DFT results

compound	symmetry	case	theory	result
CaGaAlGe	P$\bar{3}$m1	-	r²SCAN	formation energy -0.51 eV per atom
GaSi$_{2}$As	Pmn2$_{1}$	-	G₀W₀@r²SCAN (with r²SCAN's spin-orbit coupling added)	computed least direct gap by G0W0 with spin-orbit coupling 1.56 eV; computed excess of the least direct gap over the band gap by G0W0 with spin-orbit coupling 0.07 eV
Pt$_{7}$Ag$_{8}$Sn	R$\bar{3}$m	-	a learned potential, on a structure that the potential relaxed and DFT didn't	volume by a learned potential, on a structure that it relaxed and DFT didn't 15.87 Å³ per atom; formation energy by a learned potential, on a structure that it relaxed and DFT didn't -0.093 eV per atom; energy above rivals by a learned potential, on a structure that it relaxed and DFT didn't 33 meV per atom
WAl	P4/nmm	-	r²SCAN	density 11.41 g/cm³; energy above competing phases 27 meV/atom; cohesive energy 5.90 eV/atom; states at Fermi level 0.40 per eV per atom
(011)-oriented CsRbPdGe$_{2}$ surface	P$\bar{1}$	-	PBEsol	surface energy 0.25 J/m²
Ag3ZrO6	R-3	-	r²SCAN	volume 13.1 Å³ per atom
KBiTe$_{2}$	C2/c	-	r²SCAN	computed band gap 1.16 eV
(331)-oriented RhZnSb surface	Fm$\bar{3}$m	-	r²SCAN+rVV10	surface energy 1.22 J/m²
Ti$_{2}$Os$_{3}$Si	Cmmm	-	PBEsol	magnetic moment 0.00 μB per atom
(010)-oriented HfTaFeCoAs$_{2}$ surface	Pmn2$_{1}$	spin-unpolarized	r²SCAN	surface energy 2.06 J/m²
La$_{17}$ScZn$_{18}$Si$_{18}$	P$\bar{6}$2m	-	r²SCAN	density 5.63 g/cm³; energy above competing phases 18 meV/atom; cohesive energy 4.06 eV/atom; states at Fermi level 0.55 per eV per atom
Si$_{8}$O$_{17}$	Pmm2	-	r²SCAN	density 1.47 g/cm³; energy above competing phases 47 meV/atom; cohesive energy 6.28 eV/atom